Simulation summary

GGA-PBE run on Hf3ZrTi2N6 in Pm, +1.5% biaxial strain in the (001) plane finished: computed band gap Eg = 0.00 eV